DFT results

With PBEsol, we obtain for the band of the symmetric N-H stretch of hydrogen-bonded NH2 bonded to Si (the lower in wavenumber of 2 such; 2 modes per cell) at the reacting site after the step N-MoF5* + NH3 → N-MoF4(NH2)* + HF (earlier: MoF6 binds at N-H and loses F as HF; one surface proton had also moved) on β-Si3N4(0001) (NH2: 6.0 nm⁻², NH: 6.0 nm⁻²) (cell covering 1.5 square nanometres) (remark: not checked against measurements; the product may have lower forms) an IR intensity per cell with the field normal to the surface of 9.5 km/mol.
With PBEsol, we obtain for the band of the O-H stretch of hydrogen-bonded OH bonded to Si (the higher in wavenumber of 2 such; one mode per cell) at the reacting site after the step O-H* + SiMe2(NMe2)2 → O-SiMe(NMe2)2* + CH4 on α-cristobalite SiO2(101) with 4.9 single silanols per nm² (1.6 nm² cell) (remark: not checked against measurements; the product may have lower forms) an IR intensity per cell with the field normal to the surface of 0.5 km/mol.
Calculations on the band of the bend of OH bonded to two Al (the highest in wavenumber of 3 such; 4 modes per cell) at the reacting site before the step O-H* + O-HfCl3* → (O)2HfCl2* + HCl (earlier: HfCl4 binds at O-H and loses Cl as HCl) on surface-hydroxylated α-Al2O3(0001) with bridge-bonded OH at an areal density of 15.3 nm⁻² (cell covering 1.4 square nanometres) with r²SCAN+rVV10 (remark: not checked against measurements) yield an IR intensity per cell with the field normal to the surface of 54 km/mol.
With rev-vdW-DF2, we obtain for the band of the scissor of SiH2 bonded to Cl and Si (one mode per cell) at the reacting site after the step SiH2Cl2(g) → SiH2Cl* + Cl* (at an adatom and the nearest rest atom (bare Si and bare Si)) on clean Si(111)-2×2 with adatoms (cell covering 1.5 square nanometres) (remark: not checked against measurements; the product may have lower forms) an IR intensity per cell with the field normal to the surface of 14 km/mol.